Relaxed structures from a DFT study of the ligand transfer F* + AlCl(CH3)2 → Cl* + AlF(CH3)2, which hands Cl to a top Ga atom (originally bonded to 5 F) on GaF3(01-12) at its fivefold site

They can include metastable forms and reference structures, such as a clean host or a free molecule. Learned potentials proposed many of the starting structures, and made any amorphous part.

A slab (AlC2ClF144Ga48H6), relaxed in r2SCAN+rVV10 with the first 56 atoms held:
202
Lattice="14.2072 0 0 0.9766 14.1736 0 0 0 27.5" pbc="T T F"
F 6.819 0.623 6
F 13.922 0.623 6
F 3.511 4.167 6.001
F 10.614 4.166 6
F 7.306 7.71 6
F 14.411 7.71 6
F 3.999 11.253 6
F 11.103 11.253 6
F 2.131 0.551 7.268
F 9.235 0.551 7.268
F 4.355 1.89 7.332
F 11.459 1.89 7.331
F 5.927 4.095 7.269
F 13.031 4.095 7.268
F 1.047 5.433 7.332
F 8.151 5.433 7.331
F 2.62 7.638 7.269
F 9.723 7.638 7.268
F 4.843 8.977 7.332
F 11.947 8.977 7.331
F 6.415 11.182 7.269
F 13.519 11.181 7.269
F 1.536 12.52 7.332
F 8.639 12.52 7.331
Ga 0.254 0.226 7.605
Ga 7.357 0.226 7.605
Ga 4.05 3.77 7.606
Ga 11.153 3.77 7.605
Ga 0.742 7.313 7.606
Ga 7.846 7.313 7.605
Ga 4.538 10.857 7.605
Ga 11.642 10.857 7.605
Ga 3.792 0.278 8.02
Ga 10.896 0.278 8.02
Ga 0.484 3.821 8.02
Ga 7.588 3.821 8.02
Ga 4.28 7.365 8.02
Ga 11.384 7.365 8.02
Ga 0.973 10.908 8.02
Ga 8.076 10.908 8.02
F 7.137 2.047 8.249
F 14.241 2.047 8.249
F 2.252 3.317 8.225
F 9.355 3.317 8.225
F 3.829 5.591 8.25
F 10.933 5.591 8.249
F 6.048 6.86 8.226
F 13.151 6.86 8.225
F 7.626 9.134 8.249
F 14.729 9.134 8.25
F 2.74 10.403 8.225
F 9.844 10.403 8.225
F 4.318 12.678 8.249
F 11.421 12.678 8.249
F 6.536 13.947 8.225
F 13.639 13.947 8.225
F 4.569 3.447 9.467
F 11.675 3.442 9.462
F 1.27 6.981 9.458
F 8.362 6.991 9.466
F 5.068 10.534 9.463
F 12.139 10.562 9.5
F 1.758 14.075 9.464
F 8.853 14.081 9.468
F 3.418 0.879 9.711
F 10.523 0.867 9.713
F 7.212 4.42 9.71
F 14.326 4.412 9.717
F 3.909 7.967 9.71
F 11.008 7.959 9.708
F 7.721 11.509 9.715
F 14.803 11.533 9.696
F 13.363 7.964 10.849
F 1.52 9.322 10.838
F 2.962 11.521 10.83
F 5.767 0.89 10.859
F 12.877 0.877 10.853
F 1.016 2.239 10.889
F 8.115 2.244 10.877
F 2.46 4.426 10.869
F 9.562 4.429 10.857
F 4.808 5.789 10.875
F 11.914 5.777 10.86
F 6.255 7.974 10.863
F 8.604 9.331 10.878
F 10.067 11.528 10.93
F 5.3 12.875 10.877
F 12.407 12.864 10.923
Ga 0.47 0.462 11.213
Ga 7.572 0.467 11.222
Ga 4.265 4.012 11.217
Ga 11.368 4.008 11.214
Ga 0.958 7.553 11.204
Ga 8.062 7.555 11.219
Ga 4.759 11.098 11.214
Ga 11.869 11.089 11.302
Ga 1.218 11.096 11.436
Ga 4.027 0.476 11.479
Ga 11.129 0.469 11.481
Ga 0.718 4.014 11.497
Ga 7.822 4.018 11.481
Ga 11.619 7.547 11.474
Ga 4.514 7.562 11.48
Ga 8.316 11.106 11.489
F 2.219 0.05 11.828
F 9.317 0.057 11.835
F 3.734 2.302 11.844
F 10.832 2.301 11.827
F 6.011 3.598 11.829
F 13.115 3.593 11.83
F 0.427 5.847 11.837
F 7.522 5.845 11.838
F 2.705 7.142 11.826
F 9.805 7.125 11.82
F 4.22 9.392 11.838
F 11.317 9.362 11.841
F 13.645 10.643 11.808
F 6.5 10.685 11.827
F 0.939 12.919 11.846
F 8.005 12.937 11.84
F 0.097 1.083 12.99
F 7.192 1.11 12.988
F 10.998 4.642 12.982
F 3.9 4.652 12.986
F 0.599 8.205 12.969
F 7.683 8.185 12.989
F 4.378 11.734 12.991
F 11.599 11.655 13.096
F 4.559 0.129 13.238
F 11.691 0.175 13.227
F 8.356 3.681 13.239
F 5.04 7.227 13.243
F 12.159 7.169 13.218
F 1.825 10.742 13.172
F 8.827 10.757 13.242
F 1.242 3.676 13.256
F 2.466 1.011 14.437
F 9.568 1.064 14.437
F 1.55 5.976 14.44
F 10.06 8.107 14.424
F 12.451 9.471 14.378
F 13.948 11.691 14.378
F 4.857 2.437 14.477
F 11.972 2.455 14.471
F 6.27 4.572 14.455
F 13.385 4.576 14.455
F 8.641 5.988 14.489
F 2.955 8.115 14.463
F 5.311 9.534 14.495
F 6.757 11.652 14.454
F 9.126 13.084 14.478
F 2.045 13.066 14.588
Ga 0.666 0.715 14.68
Ga 7.773 0.702 14.675
Ga 4.473 4.237 14.671
Ga 11.575 4.247 14.674
Ga 1.158 7.771 14.654
Ga 8.263 7.788 14.68
Ga 4.962 11.333 14.677
Ga 12.142 11.262 14.878
Ga 1.469 11.282 14.976
Ga 4.275 0.68 15.091
Ga 11.366 0.692 15.076
Ga 0.965 4.244 15.143
Ga 8.075 4.222 15.1
Ga 4.76 7.756 15.106
Ga 11.867 7.779 15.061
Ga 8.575 11.309 15.101
F 10.385 10.85 15.35
F 13.243 0.246 15.389
F 6.123 0.255 15.377
F 0.515 2.377 15.446
F 7.609 2.374 15.439
F 2.829 3.771 15.35
F 9.929 3.792 15.37
F 4.299 5.909 15.438
F 11.422 5.918 15.423
F 6.61 7.332 15.372
F 13.736 7.345 15.364
F 1.002 9.481 15.385
F 8.091 9.452 15.443
F 3.287 10.904 15.387
F 4.795 12.998 15.443
F 11.876 13.058 15.359
F 12.782 10.903 16.603
F 3.878 1.231 16.693
F 11.047 1.28 16.686
F 7.709 4.779 16.707
F 4.378 8.326 16.706
F 11.5 8.286 16.685
F 1.068 11.748 16.722
F 8.183 11.88 16.7
Cl 0.598 4.905 17.142
H 14.668 8.782 17.937
Al 13.957 11.25 17.927
H 13.186 13.694 18.131
C 14.523 9.563 18.688
C 13.41 12.873 18.818
H 1.259 9.665 19.233
H 13.787 9.176 19.398
H 12.504 12.707 19.409
H 14.174 13.234 19.513

A slab (AlC2ClF144Ga48H6), relaxed in r2SCAN+rVV10 with the first 56 atoms held:
202
Lattice="14.2072 0 0 0.9766 14.1736 0 0 0 27.5" pbc="T T F"
F 6.819 0.623 6
F 13.922 0.623 6
F 3.511 4.167 6.001
F 10.614 4.166 6
F 7.306 7.71 6
F 14.411 7.71 6
F 3.999 11.253 6
F 11.103 11.253 6
F 2.131 0.551 7.268
F 9.235 0.551 7.268
F 4.355 1.89 7.332
F 11.459 1.89 7.331
F 5.927 4.095 7.269
F 13.031 4.095 7.268
F 1.047 5.433 7.332
F 8.151 5.433 7.331
F 2.62 7.638 7.269
F 9.723 7.638 7.268
F 4.843 8.977 7.332
F 11.947 8.977 7.331
F 6.415 11.182 7.269
F 13.519 11.181 7.269
F 1.536 12.52 7.332
F 8.639 12.52 7.331
Ga 0.254 0.226 7.605
Ga 7.357 0.226 7.605
Ga 4.05 3.77 7.606
Ga 11.153 3.77 7.605
Ga 0.742 7.313 7.606
Ga 7.846 7.313 7.605
Ga 4.538 10.857 7.605
Ga 11.642 10.857 7.605
Ga 3.792 0.278 8.02
Ga 10.896 0.278 8.02
Ga 0.484 3.821 8.02
Ga 7.588 3.821 8.02
Ga 4.28 7.365 8.02
Ga 11.384 7.365 8.02
Ga 0.973 10.908 8.02
Ga 8.076 10.908 8.02
F 7.137 2.047 8.249
F 14.241 2.047 8.249
F 2.252 3.317 8.225
F 9.355 3.317 8.225
F 3.829 5.591 8.25
F 10.933 5.591 8.249
F 6.048 6.86 8.226
F 13.151 6.86 8.225
F 7.626 9.134 8.249
F 14.729 9.134 8.25
F 2.74 10.403 8.225
F 9.844 10.403 8.225
F 4.318 12.678 8.249
F 11.421 12.678 8.249
F 6.536 13.947 8.225
F 13.639 13.947 8.225
F 4.567 3.44 9.466
F 11.67 3.448 9.466
F 1.241 7.015 9.494
F 8.372 6.991 9.46
F 5.071 10.529 9.456
F 12.166 10.545 9.476
F 1.746 14.078 9.464
F 8.854 14.079 9.466
F 3.41 0.877 9.709
F 10.522 0.88 9.71
F 7.214 4.42 9.71
F 14.329 4.381 9.724
F 3.912 7.974 9.704
F 11.025 7.98 9.707
F 7.716 11.513 9.712
F 14.784 11.5 9.705
F 6.26 7.973 10.84
F 2.952 11.514 10.822
F 5.761 0.88 10.853
F 12.868 0.906 10.876
F 1.021 2.224 10.924
F 8.111 2.243 10.879
F 2.456 4.402 10.881
F 9.561 4.43 10.861
F 4.824 5.77 10.862
F 11.914 5.789 10.868
F 13.373 7.987 10.905
F 8.613 9.336 10.87
F 10.064 11.53 10.883
F 5.301 12.868 10.861
F 12.403 12.883 10.881
F 1.502 9.325 10.959
Ga 0.463 0.462 11.219
Ga 7.565 0.468 11.218
Ga 4.263 4.004 11.22
Ga 11.368 4.017 11.218
Ga 8.062 7.558 11.21
Ga 4.755 11.091 11.203
Ga 11.868 11.105 11.233
Ga 0.964 7.526 11.29
Ga 4.019 0.463 11.473
Ga 11.12 0.484 11.481
Ga 0.715 3.995 11.521
Ga 7.818 4.019 11.481
Ga 4.522 7.548 11.467
Ga 11.623 7.568 11.474
Ga 1.208 11.113 11.45
Ga 8.317 11.104 11.484
F 2.212 0.022 11.816
F 9.312 0.055 11.827
F 3.736 2.288 11.845
F 10.818 2.308 11.837
F 6.011 3.59 11.829
F 13.104 3.574 11.838
F 0.4 5.802 11.836
F 7.528 5.848 11.836
F 2.736 7.085 11.795
F 9.81 7.14 11.804
F 4.225 9.384 11.829
F 11.326 9.402 11.841
F 6.505 10.682 11.819
F 8.013 12.932 11.842
F 15.089 12.942 11.807
F 13.617 10.709 11.873
F 0.093 1.01 13.033
F 7.174 1.104 12.986
F 3.891 4.634 12.992
F 10.995 4.657 12.984
F 7.683 8.2 12.969
F 4.391 11.742 12.967
F 11.533 11.767 13.011
F 0.672 7.998 13.076
F 4.554 0.117 13.233
F 11.647 0.152 13.244
F 8.344 3.677 13.241
F 5.075 7.194 13.21
F 12.14 7.227 13.225
F 8.87 10.776 13.24
F 1.799 11.01 13.209
F 1.219 3.661 13.291
F 2.429 0.929 14.405
F 9.536 1.063 14.413
F 2.993 8.124 14.406
F 10.044 8.129 14.365
F 5.38 9.519 14.408
F 6.776 11.667 14.403
F 4.813 2.422 14.499
F 11.937 2.463 14.472
F 6.249 4.545 14.461
F 13.363 4.569 14.482
F 8.647 5.982 14.471
F 12.39 9.587 14.471
F 9.118 13.09 14.501
F 1.559 5.942 14.558
Ga 4.987 11.296 14.638
Ga 0.633 0.702 14.745
Ga 7.739 0.71 14.68
Ga 4.446 4.233 14.687
Ga 11.553 4.265 14.683
Ga 8.26 7.785 14.659
Ga 12.037 11.371 14.721
F 13.864 11.786 14.768
Ga 1.21 7.74 14.905
F 0.749 9.554 14.95
F 1.982 13.056 15.008
Ga 4.24 0.649 15.083
Ga 11.314 0.729 15.086
Ga 8.058 4.228 15.098
Ga 4.759 7.76 15.054
Ga 11.835 7.787 15.062
Ga 1.474 11.236 15.083
Ga 8.548 11.311 15.099
Ga 0.945 4.241 15.193
F 6.62 7.315 15.336
F 3.325 10.814 15.316
F 6.096 0.253 15.384
F 13.166 0.297 15.408
F 7.593 2.375 15.449
F 2.816 3.763 15.398
F 9.911 3.787 15.371
F 4.299 5.915 15.435
F 11.366 5.932 15.424
F 13.64 7.338 15.365
F 8.103 9.457 15.426
F 10.395 10.912 15.417
F 4.801 12.949 15.424
F 11.815 13.059 15.437
F 0.525 2.357 15.491
F 11.341 8.346 16.638
F 3.798 1.171 16.683
F 10.946 1.281 16.696
F 7.7 4.791 16.704
F 1.661 8.075 16.712
F 4.518 8.392 16.659
F 8.137 11.867 16.696
F 1.335 10.98 16.914
Cl 0.488 4.81 17.203
H 13.019 9.345 17.822
Al 1.402 9.403 17.961
H 3.841 10.01 18.469
C 13.79 9.232 18.586
H 13.615 8.251 19.04
C 2.998 9.598 19.027
H 3.331 8.634 19.421
H 13.586 9.976 19.363
H 2.811 10.251 19.884
